Simulation summary

According to HSE06, RuN2 (Pnnm) has a calculated band-gap energy of 0.0 eV. At the HSE06 level, rhombohedral CoCaF<sub>6</sub> (#148) shows a calculated band-gap energy of 3.7 eV. According to HSE06, triclinic TiBa<sub>4</sub>N<sub>4</sub> (#2) has a calculated band-gap energy of 1.7 eV. According to HSE06, monoclinic Zn<sub>2</sub>K<sub>2</sub>O<sub>3</sub> (#12) has a calculated band-gap energy of 3.1 eV. According to r²SCAN, La2BiCuS5 (Pnma) has a calculated band-gap energy of 1.2 eV. At the HSE06 level, monoclinic Pb<sub>4</sub>SBr<sub>6</sub> (#8) shows a calculated band-gap energy of 2.9 eV. At the HSE06 level, orthorhombic InNaSiS<sub>4</sub> (#63) shows a calculated band-gap energy of 2.6 eV. According to r²SCAN, orthorhombic ZnRh<sub>4</sub>Mn<sub>3</sub> (#47) has a calculated band-gap energy of 0.0 eV. At the HSE06 level, trigonal MgBiNaBr<sub>6</sub> (#163) shows a calculated band-gap energy of 4.2 eV. At the r²SCAN level, orthorhombic CeSi<sub>3</sub>N<sub>5</sub> (#19) shows a calculated band-gap energy of 1.0 eV. According to HSE06, RbTmHgTe3 (Cmcm) (remark: 4f levels left out) has a calculated band-gap energy of 1.6 eV. According to HSE06, monoclinic ScAg<sub>2</sub>LiF<sub>6</sub> (#14) has a calculated band-gap energy of 4.5 eV. According to HSE06, triclinic C<sub>28</sub>H<sub>32</sub>N<sub>6</sub> (#2) has a calculated band-gap energy of 4.5 eV. At the r²SCAN level, tetragonal Al<sub>3</sub>Pt<sub>4</sub>Y<sub>2</sub>Si (#115) shows a calculated band-gap energy of 0.0 eV. According to HSE06, Fr2KDyCl6 (Fm-3m) (remark: 4f levels left out) has a calculated band-gap energy of 6.4 eV. According to r²SCAN, monoclinic Ta<sub>2</sub>Gd<sub>2</sub>O<sub>7</sub>Cl<sub>2</sub> (#12) has a calculated band-gap energy of 3.7 eV. At the HSE06 level, triclinic C<sub>13</sub>H<sub>15</sub>NO<sub>5</sub> (#2) shows a calculated band-gap energy of 3.4 eV. At the HSE06 level, cubic Ga<sub>5</sub>Sc<sub>3</sub>O<sub>12</sub> (#230) shows a calculated band-gap energy of 5.5 eV. According to HSE06, monoclinic C<sub>3</sub>H<sub>9</sub>NOSi (#14) has a calculated band-gap energy of 5.8 eV. At the HSE06 level, La3AlVS7 (P63) shows a calculated band-gap energy of 2.6 eV. According to HSE06, tetragonal Cu<sub>2</sub>Tl<sub>3</sub>Br<sub>2</sub>Cl<sub>5</sub> (#139) has a calculated band-gap energy of 0.2 eV. According to r2SCAN+rVV10, monoclinic MgSr<sub>2</sub>BaCl<sub>8</sub> (#10) has a calculated band-gap energy of 5.3 eV. At the HSE06 level, trigonal SrCmAtO<sub>6</sub> (#163) shows a calculated band-gap energy of 1.9 eV. At the HSE06 level, RbPu2SbS8 (Cm) shows a calculated band-gap energy of 1.4 eV.